Simulation summary

B3LYP predicts that Cu7PtP8N16 (space group I-4) has a calculated density of 5.73 g/cm^3 and an E<sub>hull</sub> (compound itself excluded from the hull) of 140 meV per atom.
HSEsol predicts that Cs<sub>16</sub>Hg<sub>7</sub>ZnI<sub>8</sub>Br<sub>24</sub> (space group Cm) has a cell volume per atom of 42.4 A^3/atom.